According to HSE06+D3, C2 Cl4 N3 P1 [Cmcm] (-3% uniaxial deformation along [001]) (remark: doubtful) has a conduction-band effective mass of 3.70 m_e.
According to DFT-r2SCAN, Be1 P2 [P2$_1$/c] (external pressure of 5 GPa) (remark: doubtful) has a conduction-band effective mass of 0.42 m_e.
At the rVV10 level, C$_2$H$_6$Zn [P2$_1$/c] shows a conduction-band effective mass of 0.65 m_e.
According to DFT (LDA), Ge1 O4 Sn1 [Cmmm] has a conduction-band effective mass of 0.19 m_e.